Hf<sub>5</sub>MgRu<sub>6</sub> in Immm
functional: r2SCAN meta-GGA
⟨q<sub>Bader</sub>⟩(Mg): 1.59 e
⟨q<sub>Bader</sub>⟩(Hf): 1.55 e
⟨q<sub>Bader</sub>⟩(Ru): -1.56 e

NiRhW in Imm2
functional: r2SCAN meta-GGA
⟨q<sub>Bader</sub>⟩(W): 0.81 e
⟨q<sub>Bader</sub>⟩(Ni): -0.20 e
⟨q<sub>Bader</sub>⟩(Rh): -0.61 e